First-principles data

Mo₃S₃SeTe₂ (Cm, monoclinic) | TM | effective mass of electrons 0.76 mₑ